formula	space group	case	theory	remark	result
YSc2InN4	Pmmm	O substituting for N (next to 2 In, 2 Sc and 2 Y), 1 in 16	DFT-PBE	-	computed largest eigenvalue gap in the neighborhood of the Fermi level 0.749 eV; computed E_gap (HOMO-LUMO) 0.000 eV
Pb2SnSe3	Immm	(100) surface, 8.5 Å film	r2SCAN+rVV10	-	electron affinity χ 3.5 eV
Nb2AsP	Imm2	(010) surface, 3.4 Å film	DFT-PBEsol	doubtful: the gap is so narrow that the bands may be crossed or inverted	computed direct gap E_g,dir 0.065 eV
AlTlPAs	R3m	point defect Ti_Tl (next to 1 As and 3 P), 1-in-8 replacement	DFT-PBE	-	substitution energy -1.2 eV
CoSc3C4(010) surface	Immm	8.6 Å slab	DFT-PBE	-	electronic DOS in a window of about ±0.2 eV centered on the Fermi energy 0.709 states/eV per atom
ilmenite-type NiMnO3	-	point defect Mg_Mn, 25% Mg-doped	PBEsol+U	not the ground state	net magnetic moment of the simulation cell (spin only) 15 μB; largest on-site spin moment 3.205 μB
alpha-cristobalite-like CO2(100) surface	P4_12_12	4.1 Å slab	DFT (LDA)	-	E_vac − E_VBM 8.4 eV
B2 HgLi(110) surface	-	9.2 Å slab	DFT (LDA)	-	electronic DOS in a window of about ±0.2 eV centered on the Fermi energy 0.376 states/eV per atom